[r2SCAN+rVV10] SiO2(101) (α-cristobalite, 4.9 F/nm²), etch step (*O)2SiF2 + Cl2(g) → (*O)SiClF2 + *OCl (Cl2 breaking the Si-O back bond; once the site has reacted with 1 HF), supercell cross-section 1.63 nm²: ZPE correction to Ea (adsorbed state → TS) = -0.01 eV, zero-point correction to the barrier measured from the separated reactants = 0.00 eV, zero-point energy correction to the adsorption energy prior to reaction = 0.01 eV, zero-point energy correction to the reaction energy relative to the separated reactants = 0.01 eV
[r2SCAN] amorphous In-Zn oxide (In:Zn = 1:3), Zn atom (bonded to 4 O; 4.00 Å from the defect) at an O vacancy (charge +2; the missing O was bonded to 2 In and 1 Zn; nearest metals In at 2.4 Å, In at 2.4 Å, Zn at 2.7 Å, Zn at 3.0 Å and Zn at 3.4 Å) (remark: such values missed their lab check; a learned potential made the glass): zinc-67 quadrupolar coupling C_Q = 22.0 MHz, asymmetry ηQ of the quadrupole coupling tensor = 0.12
[r2SCAN on HSE06 geometries] germanium (Ge), Co substitutional, at the measured lattice, charge 0, spin 1/2, about C3v symmetry, nucleus: Ge with 4 Ge at 2.44 to 2.46 Å, 3.99 Å from the atom with the most spin, mean of 3 alike (remark: may be spin-contaminated): net spin within the atom's Voronoi cell = 0.002 electrons
[rev-vdW-DF2] H2O adsorbed on Ru(0001) precovered with 1.3 hfac per nm², 1.59 nm² cell, hfac: hexafluoroacetylacetonate: smallest bond length between O of the adsorbate and Ru of the surface = 2.19 Å, O–H bond length in the adsorbate = 0.99 Å
[scalar-relativistic CCSD(T)] an isolated pair of neutral Os and Hg atoms, lowest electronic state found, head-on collision, by centre-of-mass energy (remark: not checked against measurements; lacks spin-orbit coupling, which matters here; less sure, as one determinant describes the pair poorly): minimum approach distance at an energy of 1 eV = 2.318 Å, minimum approach distance at an energy of 3 eV = 2.111 Å, minimum approach distance at an energy of 10 eV = 1.846 Å
[ωB97X-D3(BJ)] the reactant complex of the gas-phase insertion Ni(tmeda)Cl2 + SiF2 → Ni(SiClF2)(tmeda)Cl, triplet; tmeda: tetramethylethylenediamine: entropy relative to the separated reactants at 298 K and 1 bar = -184.0 J/(mol K), additional inter-reactant N–Si bond distance = 1.96 Å, Mayer bond order of the additional N–Si bond between the two reactants = 0.67, net charge of the first reactant fragment from Hirshfeld population analysis = 0.04 e, excess of spin-up over spin-down electrons on the first reactant's atoms = 1.87
[r2SCAN+rVV10] shorted capacitor of tetragonal (P42/nmc) HfO2 (100) between O-ended IrO2(100) electrodes, 8 cation planes thick, clamped to the polar phase's lattice, pseudocubic indices, fourfold axis in the plane along the polar phase's long axis, rutile IrO2 strained to fit the film, abrupt single-domain model, planes counted from an interface, mean of both sides (remark: not checked against measurements; the electrode is strained by up to 5.1%; the film didn't stay uniform, so its phase and any polarization are only the starting ones; an electrode reconstructed): average cation charge from Bader analysis in cation layer 1 = 2.63 e, average cation charge from Bader analysis in cation layer 2 = 2.65 e, average cation charge from Bader analysis in cation layer 3 = 2.66 e, average cation charge from Bader analysis in cation layer 4 = 2.66 e
[r2SCAN on HSE06 geometries] C (Fd-3m), Be on C's site next to O on C's site, charge +1, spin 1/2, about Cs symmetry, nucleus: C with 4 C at 1.53 to 1.56 Å, 2.42 Å from the atom with the most spin, mean of 2 alike (remark: in a test radical the isotropic part was over 25% off the all-electron value): isotropic HFCC for ¹³C = 15.9 MHz, dipolar ¹³C hyperfine coupling constant T (A∥ = a_iso + 2T) = 4.92 MHz
[HSE06 ΔSCF on r2SCAN geometries] A-type lanthanum sesquioxide, pair made of Hf replacing La and a vacant O site, charge +1, on the O site with 6 La at 2.73 Å, atom: Hf with 5 O at 2.04 to 2.20 Å, part of the defect (remark: such values missed their lab check, which had only other elements; the frozen core may make Hf's shifts 10 to 20% too large): Hf 4f XPS chemical shift vs. Hf on the La site (q = +1) = -0.52 eV
[HSE06] gallium monoarsenide (GaAs), pair made of Be replacing Ga and a vacant As site, charge -1, spin 1/2, about Cs symmetry, nucleus: Ga with 4 As at 2.45 to 2.46 Å, 4.14 Å from the atom with the most spin (remark: this charge is never the stable one): net spin within the atom's Voronoi cell = 0.025 electrons, net s-electron spin within the atom's projector augmented-wave sphere = 0.008 electrons, site-projected net spin of p character (PAW sphere) = 0.011 electrons, d-orbital spin population in the atom's PAW sphere = 0.003 electrons
[HSE06] interstitial H near the interface of pseudomorphic Al0.5Ga0.5N on GaN(0001), 2.4 Å into the Al0.5Ga0.5N from interface 1, the Ga face, (0001), of GaN against Al0.5Ga0.5N, bonded to 1 N at charge +1, bonded to 1 Al + 2 Ga at charge -1 (remark: one site in one model): total spin magnetisation in charge state +1 = 0.00 μB, nearest-neighbor distance of the H atom, to N, charge state +1 = 1.006 Å, intrinsic atomic orbital (IAO) partial charge of H in charge state +1 = 0.24 e
[HISS] O vacancy near the interface of SiO2 on strain-relaxed Si0.25Ge0.75(001), 2-coordinated site (all Si) in amorphous SiO2, 2.9 Å away from interface 2 (remark: one site in one model; one charge is only metastable; the same calculation in HSE06 missed its lab check): +2/+1 CTL relative to the Si0.25Ge0.75 VBM = -0.21 eV, +2/0 CTL relative to the Si0.25Ge0.75 VBM = -1.64 eV, +1/0 CTL relative to the Si0.25Ge0.75 VBM = -3.08 eV